DFT results

Task: estimate the r²SCAN+rVV10 result for C18H14N4O3 (space group P-1).
Answer: formation energy 0.0 eV/atom

Q: What does r2SCAN give for Ho5Tl3 (space group I4/mcm)?
A: The permittivity at 633 nm (ε1) is -4.0 and the permittivity at 633 nm (ε2) is 12.